Compound  Symmetry  System  Theory  Remark  Result
Ba₅Si₂N₆  P2₁2₁2₁, No. 19  potassium substitutional on barium (K_Ba)  the study of a defect (r2SCAN, against HSE06's band edges, with one trapped carrier's self-interaction removed)  -  defect formation energy at mid-gap under the most favorable growth conditions 0.98 eV
PtCo₇  Fm-3m, No. 225  -  DFT-PBEsol  -  volume per atom 11.1 A^3/atom
Ga₃CuHf₃  C2/m, No. 12  -  DFT (r2SCAN)  -  volume per atom 17.4 A^3/atom
K3BiTe3  P213  neutral Te vacancy  DFT (r2SCAN)  -  total magnetic moment change ΔM upon vacancy formation 0.00 Bohr magnetons
Au₃AcSi (112)  I4mm, No. 107  -  DFT (r2SCAN)  on the Si side of (112), O next to Ac, H to Si  E_ads(dissociated H₂O, adjacent fragments, r2SCAN) -1.60 eV
BeGeAs2  I-42d  -  DD-r2SCANH with spin-orbit coupling  -  energy by which the lowest direct gap exceeds the band gap with the DD-r2SCANH functional 0.45 eV
ZnMg₂S₃  Fdd2, No. 43  -  DFT (r2SCAN)  -  formation enthalpy -1.41 eV per atom
AuCo₂Te₄ (311)  Fd-3m, No. 227  treated as non-magnetic  r2SCAN+rVV10  -  workfunction 4.99 eV
CdPt₅  P4/mmm, No. 123  -  DFT (r2SCAN)  the magnetic order is undecided  magnetization M 0.00 μB/atom
AlVMn₂ (331)  Fm-3m, No. 225  -  DFT (r2SCAN)  -  workfunction 3.97 eV
Zr₆C₅O (131)  C2/m, No. 12  -  the study of adsorption in BEEF-vdW (on RPBE's structures)  -  BEEF-vdW ensemble standard deviation of the CO adsorption energy 0.31 eV
Rh₃Te₂  Cmcm, No. 63  -  r2SCAN+rVV10  with most of the surface rearranged  crystal elongation from the Wulff construction 1.22; equilibrium crystal shape (ECS) flatness 1.17; fraction of the Wulff shape covered by the predominant {hkl} family 34 %; Wulff-averaged surface energy 1.08 J/m^2; formation energy of a 5 nm nanoparticle -0.138 eV per atom; Wulff crystal sphericity 0.92
Rb2Se2  P-62m  -  r2SCAN+rVV10  -  ρ_calc 3.58 g/cm³; E_compound − E_competing phases 14 meV/atom; cohesive energy 2.87 eV per atom
As₄Se₃  R-3m, No. 166  -  r2SCAN+rVV10  -  formation enthalpy -0.06 eV per atom
InCoLa₄  C2/m, No. 12  -  DFT (LDA)  -  ρ_calc 7.43 g/cm³; E_compound − E_competing phases 23 meV/atom; total density of states (TDOS) at E_F 0.91 per eV per atom
V4Ni2N  Fd-3m  -  DFT (r2SCAN)  -  ρ_calc 7.10 g/cm³; E_compound − E_competing phases -33 meV/atom; cohesive energy 5.30 eV per atom; total density of states (TDOS) at E_F 0.63 per eV per atom